Relaxed structures from a DFT study of RuCp2 adsorbed on Ru(10-15) precovered with 8.9 O per nm²

They can include metastable forms and reference structures, such as a clean host or a free molecule. Learned potentials proposed many of the starting structures, and made any amorphous part.

A slab (O15Ru100), relaxed in rev-vdW-DF2 with the first 50 atoms held:
115
Lattice="14.2115 0 0 -6.4626 11.9131 0 0 0 27.5" pbc="T T F"
Ru 7.378 0.919 6
Ru 6.086 3.301 6
Ru 4.793 5.684 6
Ru 3.501 8.067 6
Ru 2.208 10.449 6
Ru 0.273 0.148 6.134
Ru -1.02 2.53 6.134
Ru -2.312 4.913 6.134
Ru -3.605 7.296 6.134
Ru -4.897 9.678 6.134
Ru 4.793 1.058 6.803
Ru 3.501 3.441 6.803
Ru 2.208 5.824 6.803
Ru 0.916 8.206 6.803
Ru -0.377 10.589 6.803
Ru 11.899 0.287 6.937
Ru 10.607 2.67 6.937
Ru 9.314 5.053 6.937
Ru 8.022 7.435 6.937
Ru 6.729 9.818 6.937
Ru 2.208 1.198 7.607
Ru 0.916 3.581 7.607
Ru -0.377 5.963 7.607
Ru -1.669 8.346 7.607
Ru -2.962 10.729 7.607
Ru 9.314 0.427 7.741
Ru 8.022 2.81 7.741
Ru 6.729 5.192 7.741
Ru 5.437 7.575 7.741
Ru 4.144 9.957 7.741
Ru -0.377 1.338 8.41
Ru -1.669 3.72 8.41
Ru -2.962 6.103 8.41
Ru -4.254 8.485 8.41
Ru -5.547 10.868 8.41
Ru 6.729 0.567 8.544
Ru 5.437 2.949 8.544
Ru 4.144 5.332 8.544
Ru 2.852 7.714 8.544
Ru 1.559 10.097 8.544
Ru 11.25 1.477 9.214
Ru 9.957 3.86 9.214
Ru 8.665 6.242 9.214
Ru 7.372 8.625 9.214
Ru 6.08 11.008 9.214
Ru 4.144 0.706 9.348
Ru 2.852 3.089 9.348
Ru 1.559 5.471 9.348
Ru 0.267 7.854 9.348
Ru -1.026 10.237 9.348
Ru 8.691 1.624 10.003
Ru 7.386 4.005 9.99
Ru 6.087 6.394 9.976
Ru 4.803 8.779 9.998
Ru 3.49 11.136 9.961
Ru 1.536 0.849 10.129
Ru 0.26 3.217 10.13
Ru -2.342 7.988 10.132
Ru -3.616 10.352 10.135
Ru -1.032 5.611 10.165
Ru 6.039 1.742 10.839
Ru 4.771 4.138 10.809
Ru 3.496 6.519 10.821
Ru 2.202 8.906 10.827
Ru 0.901 11.267 10.82
Ru 13.19 0.98 10.914
Ru 11.871 3.345 10.908
Ru 10.581 5.738 10.901
Ru 9.279 8.123 10.918
Ru 7.985 10.504 10.921
Ru 0.828 6.615 11.583
Ru 10.606 1.162 11.735
Ru 3.536 1.91 11.661
Ru 9.288 3.492 11.735
Ru 2.231 4.306 11.69
Ru 7.989 5.879 11.721
Ru 6.652 8.269 11.74
Ru -0.367 9.046 11.686
Ru 5.433 10.621 11.749
Ru -1.644 11.454 11.656
Ru 7.992 1.345 12.442
Ru 6.788 3.621 12.438
Ru -0.459 4.43 12.447
Ru -1.712 6.74 12.44
Ru -4.323 11.537 12.409
Ru 0.874 2.01 12.524
Ru 5.489 6.013 12.494
Ru -3.048 9.155 12.511
Ru 4.188 8.383 12.551
Ru 2.836 10.824 12.564
Ru 11.205 4.527 13.136
Ru 9.86 6.876 13.142
Ru 8.514 9.347 13.125
Ru 7.386 11.619 13.139
Ru 12.504 2.2 13.173
O 4.51 11.722 13.18
O 2.557 1.355 13.314
O 1.221 3.839 13.326
Ru 4.298 3.939 13.336
O -1.321 8.462 13.326
O -2.662 10.923 13.298
Ru 0.448 10.964 13.334
Ru 5.586 1.488 13.379
Ru 3.131 6.164 13.465
O 1.274 6.84 13.527
Ru 1.682 8.769 13.462
O -2.775 6.223 14.137
O -4.214 8.62 14.138
O -0.177 1.356 14.165
O -1.438 3.885 14.177
O 3.431 8.026 14.349
O 4.785 5.631 14.362
O 2.082 10.411 14.405
O 6.191 0.198 14.649
O 4.837 2.695 14.646
